HSE06 hybrid DFT run on interstitial C near the interface of SiO2 on 4H-SiC(11-20), 0.9 Å into the 4H-SiC from interface 1, bonded to 1 C + 2 Si at charge +2, bonded to 1 C + 3 Si at charge -2 (remark: one site in one model) finished: spin-only total magnetic moment of the supercell, charge state -2 = 0.00 Bohr magnetons, closest-neighbor bond length of the C atom, to another C, charge state -2 = 1.48 Å, Q(C) from IAO analysis, charge state -2 = -0.95 e
HSE06 hybrid DFT run on single oxygen vacancy with an added NH unit near the amorphous Al2O3/amorphous InGaZnO4 heterointerface, 0.4 Å deep in a-Al2O3, measured from interface 2 (remark: one site in one model; the passivant doesn't stay bonded at the defect) finished: spin-only total magnetic moment of the supercell, charge state +2 = 0.00 Bohr magnetons